Computed values

HSE predicts that lead hafnate (PbHfO₃) in P4mm (remark: doubtful: it includes the strain energy of another functional's geometry) has a ΔE (vs. Pm3̄m phase) of -34.98 meV atom⁻¹.